First-principles data

TiS5 in Cmcm, sheet, number of layers: 1
functional: MACE-MPA-0+D3(BJ) (machine-learned potential)
formation enthalpy: -0.61 eV/atom

Cr2AsPS8 in Cm
functional: rVV10
formation enthalpy: -0.46 eV/atom

Ga2ZnSr in Cmcm
functional: PET-OMAD-S (machine-learned potential)
formation enthalpy: -0.36 eV/atom

AuIrVNb5 in Pmm2
functional: DFT-LDA
remark: doubtful: it includes the strain energy of another functional's geometry
formation enthalpy: -0.23 eV/atom

PdAu2Sn2Sb2 in C2/m
functional: DFT (r2SCAN)
formation enthalpy: -0.21 eV/atom

CuAu8Ge2 in C2/m
functional: DFT (r2SCAN)
formation enthalpy: 0.08 eV/atom

La2AsTe in P4/mmm
functional: DFT (PBEsol)
formation enthalpy: -1.57 eV/atom

Ba3MnSb2O6 in P-3m1
functional: hybrid DFT (HSE06)
remark: doubtful: it includes the strain energy of another functional's geometry
formation enthalpy: -1.97 eV/atom

Ca4Al3GaO10 in Cm
functional: N12
remark: doubtful: it includes the strain energy of another functional's geometry
formation enthalpy: -2.85 eV/atom

LaHBr2 in P63/mmc
functional: r²SCAN+D3(BJ)
formation enthalpy: -2.00 eV/atom

ordered Sn1.5Si3.5C in Cm
functional: DFT (r2SCAN)
remark: doubtful: it includes the strain energy of another functional's geometry
formation enthalpy: 0.28 eV/atom

CrMgCs2H6 in P-3m1
functional: DFT (r2SCAN)
formation enthalpy: -0.27 eV/atom

TiMoGe in Pnma
functional: PET-OMat-S (machine-learned potential)
formation enthalpy: -0.47 eV/atom

Ni3In2 in P63/mmc
functional: MACE-MPA-0 (machine-learned potential)
formation enthalpy: -0.14 eV/atom

Sn2Se3 in P-3m1
functional: MS0
remark: doubtful: it includes the strain energy of another functional's geometry
formation enthalpy: -0.33 eV/atom

Ti2VMoC4 in R3m
functional: DFT-LDA
remark: doubtful: it includes the strain energy of another functional's geometry
formation enthalpy: -0.59 eV/atom

Al2Sc2La in P4/mbm
functional: r²SCAN+D3(BJ)-ATM+SOC
remark: doubtful: it includes the strain energy of another functional's geometry
formation enthalpy: -0.37 eV/atom

yttrium disulfide in P21/c
functional: optB86b-vdW
remark: doubtful: it includes the strain energy of another functional's geometry
formation enthalpy: -1.99 eV/atom

La7LuSi8O28 in P1
functional: DFT (PBEsol)
formation enthalpy: -3.22 eV/atom

Cu3BeSe2Te2 in C2
functional: DFT (r2SCAN)
formation enthalpy: -0.25 eV/atom

SnRaLi2Se4 in I-42m
functional: SCAN
remark: doubtful: it includes the strain energy of another functional's geometry
formation enthalpy: -1.31 eV/atom

Pd2Se3S in P-3m1
functional: PET-OMat-S (machine-learned potential)
remark: doubtful: it includes the strain energy of another functional's geometry
formation enthalpy: -0.25 eV/atom

In6Pt4Ba in I-42m
functional: optB88-vdW
remark: doubtful: it includes the strain energy of another functional's geometry
formation enthalpy: -0.52 eV/atom

Ta4AuC2As in P-6m2
functional: hybrid DFT (HSE06)
remark: doubtful: it includes the strain energy of another functional's geometry
formation enthalpy: -0.63 eV/atom